{"formula": "TaWAl10", "sg": "P312", "xc": "EAM (force field)", "bulk modulus [GPa]": 70}
{"formula": "Cu2CrGaO4", "sg": "P-3m1", "case": "spins parallel", "xc": "r2SCAN", "largest spin moment on one atom [μB]": 2.894}
{"formula": "Ba2Cd2AsSbF2", "sg": "P4mm", "xc": "r2SCAN", "mean electron effective mass [m_e]": 0.22}
{"formula": "Sc2YAlO6", "sg": "R-3", "xc": "SevenNet-0 (machine-learned potential)", "formation energy [eV/atom]": -3.33}
{"formula": "C2Sb2O6S2", "sg": "C2/c", "case": "at 6 GPa", "xc": "r²SCAN+D3(BJ)", "remark": "without LO-TO splitting", "highest zone-center phonon frequency [cm-1]": 1622}
{"formula": "Ca5Au4Mg", "sg": "P4/mmm", "xc": "PBEsol", "volume [Å³/atom]": 24.2}
{"formula": "Sc2SbBi", "sg": "R-3m", "xc": "HSE06", "density of states within about 0.2 eV of the Fermi level [states/eV per atom]": 0.123}
{"formula": "MnCo5Ga2", "sg": "I4/mmm", "case": "+1% biaxial strain in the (110) plane", "xc": "PBEsol", "lattice constant a [Å]": 4.009, "lattice constant c [Å]": 11.38, "density [g/cm³]": 8.881, "mean distance to the nearest neighbour [Å]": 2.443, "shortest distance from Ga to its first shell of neighbours [Å]": 2.487, "longest distance from Ga to its first shell of neighbours [Å]": 2.489}
{"formula": "AgCu2Ga5", "sg": "Cm", "xc": "PET-OMat-S (machine-learned potential)", "formation energy [eV/atom]": -0.01}
{"formula": "strontium subnitride", "sg": "R-3m", "xc": "PET-OMAD-S (machine-learned potential)", "remark": "doubtful: it includes the strain energy of another functional's geometry", "formation energy [eV/atom]": -0.64}
{"formula": "YScZnIn", "sg": "F-43m", "xc": "HSE06", "density of states within about 0.4 eV of the Fermi level [states/eV per atom]": 0.491}
{"formula": "NaRa2ReO6", "sg": "Fm-3m", "xc": "PET-MAD-S 1.6 (machine-learned potential)", "bulk modulus [GPa]": 56}
{"formula": "double perovskite LiLa2NbO6", "case": "+0.5% uniaxial strain along [001]", "xc": "HSE06", "theoretical band gap [eV]": 5.11}
{"formula": "MgBeZn4S6", "sg": "Cm", "case": "-1% uniaxial strain along [100]", "xc": "PET-OMat-S (machine-learned potential)", "volume [Å³/atom]": 19.5}
{"formula": "h-boron nitride", "case": "+1.5% uniaxial strain along [1-100]", "xc": "r²SCAN+rVV10", "energy relative to the unstrained cell [meV/atom]": 5.214, "uniaxial stress, positive in tension [GPa]": 12.89}
{"formula": "M-type lutetium tantalate", "sg": "C2/c", "case": "-1% biaxial strain in the (100) plane", "xc": "PBEsol", "hole mass (harmonic mean over directions) [m_e]": 1.869, "energy relative to the unstrained cell [meV/atom]": 2.912, "mean in-plane stress, positive in tension [GPa]": -3.646}
{"formula": "TiMoIrSi3", "sg": "Amm2", "xc": "PBEsol", "density [g/cm³]": 8.324, "mean distance to the nearest neighbour [Å]": 2.524, "lattice constant a [Å]": 3.226, "lattice constant b [Å]": 4.078, "lattice constant c [Å]": 12.75, "mean distance from the Ir site to its 6 nearest neighbours [Å]": 2.537}
{"formula": "Pb2ScBiO6", "sg": "Fm-3m", "xc": "LDA", "formation energy [eV/atom]": -1.88}
{"formula": "U2Cu2In", "sg": "P4/mbm", "xc": "PBEsol", "remark": "not the ground state", "volume [Å³/atom]": 19.3}
{"formula": "Re4Fe2PtNi3", "sg": "P4mm", "xc": "MACE-MPA-0 (machine-learned potential)", "elastic constant C11 [GPa]": 223.8, "elastic constant C12 [GPa]": 300.0, "elastic constant C13 [GPa]": 242.9, "elastic constant C33 [GPa]": 381.4, "elastic constant C44 [GPa]": 140.3}
{"formula": "Ir3Te2", "sg": "R32", "case": "on the lattice of Pt3Te2", "xc": "HSEsol", "density of states within about 0.2 eV of the Fermi level [states/eV per atom]": 0.480}
{"formula": "Sc3As2Se", "sg": "P63/mmc", "case": "+3% uniaxial strain along [0001], other dimensions held", "xc": "r2SCAN", "mean distance to the nearest neighbour [Å]": 2.731, "shortest distance from Se to its first shell of neighbours [Å]": 2.873, "longest distance from Se to its first shell of neighbours [Å]": 2.873}
{"formula": "ordered Zr0.5Ti0.5SeTe", "sg": "P3m1", "case": "at 1.5 GPa", "xc": "r²SCAN+rVV10", "volume [Å³/atom]": 25.6}
{"formula": "ScSbSeTe2", "sg": "R-3m", "xc": "mBEEF", "remark": "doubtful: it includes the strain energy of another functional's geometry", "formation energy [eV/atom]": -0.79}